Computed values

Crystal & Symmetry & System & Functional & Remark & Result \\
\hline
Li2ZrN2 & P-3m1 & - & Meep, on r²SCAN with the gap of HSE06 & - & efficiency of a flat lens's zone at 532 nm 69.6 % \\
SrTeO3 & P21/c & - & Meep, on r²SCAN with the gap of HSE06 & - & efficiency of a flat lens's zone at 532 nm 21 % \\
glaserite-type Tl2MoO4 & - & - & Meep, on r²SCAN+rVV10 with the gap of HSE06 & - & efficiency of a flat lens's zone at 532 nm 44.1 % \\
tetragonal SrSnO3 & - & - & Meep, on r²SCAN with the gap of HSE06 & - & efficiency of a flat lens's zone at 532 nm 23.4 % \\
K2NiF4-type Ba2SnO4 & - & - & Meep, on r²SCAN+rVV10 with the gap of HSE06 & - & efficiency of a flat lens's zone at 532 nm 25 % \\
trigonal LiNbO3 & - & - & Meep, on r²SCAN with the gap of HSE06 & - & efficiency of a flat lens's zone at 532 nm 40.9 % \\
LiGe2N3 & Cmc2_1 & - & Meep, on r²SCAN with the gap of HSE06 & - & efficiency of a flat lens's zone at 532 nm 36.6 % \\
TeO2 & P2_12_12_1 & - & Meep, on r²SCAN+rVV10 with the gap of HSE06 & - & efficiency of a flat lens's zone at 532 nm 41.3 % \\
SrZn7O8 & P3m1 & - & Meep, on r²SCAN with the gap of HSE06 & - & efficiency of a flat lens's zone at 532 nm 29.1 % \\
Ga2Te3 & Cc & gap: HSE06, wavelength: 532, pitch: 239, height: 266 & an index that was given by hand & with an index that was given by hand & efficiency of a flat lens's zone at 532 nm 24 %; film's refractive index n at 532 nm 3.35; film's extinction coefficient k at 532 nm 0.25 \\
CdSc2S4 & Fd-3m & - & Meep, on r²SCAN with the gap of HSE06 & - & efficiency of a flat lens's zone at 532 nm 57.7 % \\
PbTi3O7 & P2_1/m & - & Meep, on r²SCAN with the gap of HSE06 & - & efficiency of a flat lens's zone at 532 nm 53.5 % \\
Tl2PbZrS4 & C2/c & - & Meep, on r²SCAN with the gap of HSE06 & - & efficiency of a flat lens's zone at 532 nm 83.2 % \\
ilmenite CdTiO3 & R-3 & - & Meep, on r²SCAN with the gap of HSE06 & - & efficiency of a flat lens's zone at 532 nm 41.8 % \\
BaB4S7 & Pmn2_1 & - & Meep, on r²SCAN+rVV10 with the gap of HSE06 & - & efficiency of a flat lens's zone at 532 nm 62.6 % \\
K2GeSe3 & P-1 & - & Meep, on r²SCAN with the gap of HSE06 & - & efficiency of a flat lens's zone at 532 nm 41 % \\